Computed values

Formula; Space group; Case; Functional; Remark; Effective mass of electrons [m0]
Al2AuCuO4; P-6m2; 1 + 1 superlattice; PBEsol; -; 0.67
NaRb5C2O6F2; Pm; -; LDA; -; 0.56
Zn2Mg2BeTe5; R3m; -; r2SCAN; -; 0.17
Zn2SnK2Te4; C2/m; -; r2SCAN; doubtful; 0.39
Na3TaSe2S2; Fmm2; -; HISS; -; 0.97
PdLiRbF6; P312; -; mBEEF; doubtful; 7.13
CoKS2; R3m; -; r2SCAN+rVV10; -; 0.55
Mg2AsP3; C2; -; OFR2; -; 0.20
Ba2SrBr5Cl; Cm; -; PBEsol; -; 0.33
CsKRb2Mg4P4; I4mm; -; r2SCAN+D3(BJ)-ATM+SOC; -; 0.44
RhAgRb2H6; P-3m1; -; r2SCAN; -; 0.76
PbCa3F8; Pm-3m; -; rMS-RPBEl; -; 1.11